- reaction Ru(C2H5)Cp(CO)2* → RuCp(CO)2* + C2H5* on Ru(0001) precovered with 3.1 C2H5 per nm², in-plane cell area 1.59 nm²: harmonic transition-state theory on RPBE//rev-vdW-DF2 (remark: the barrier may be too high, as the path starts above the reactants' lowest state; may be too fast, as any rise to the separated fragments isn't counted; the reactant is unbound in this method, so this means little) log₁₀ of the forward rate constant k<sub>f</sub> (s⁻¹) at 200 °C 4.5, log₁₀ of the forward rate constant k<sub>f</sub> (s⁻¹) at 300 °C 6.1, log₁₀ of the forward rate constant k<sub>f</sub> (s⁻¹) at 400 °C 7.2
- non-crystalline HfO<sub>2</sub> with 6.7 surface OH groups per square nanometer, reaction O-H* + Hf(NMe2)4 → O-Hf(NMe2)3* + HNMe2 (Hf(NMe2)4 = tetrakis(dimethylamido)hafnium) at a full inhibitor layer of hexafluoroacetylacetone (enol) (bound by Hhfac + OH* → C5HO2F6* + H2O; 2.5 per nm²), A = 1.19 nm² per cell: HSE06-D3(BJ)//r²SCAN+rVV10 (remark: not checked against measurements; a surface atom is drawn up, over an unknown barrier; an unconfirmed saddle; one patch of a glass that a learned potential made) ΔE‡ relative to the separated reactants 1.88 eV, E<sub>a</sub> from the adsorbed state 2.46 eV, transition-state destabilization by the inhibitor (positive if raised), inhibited minus uninhibited surface at their respective best sites 3.93 eV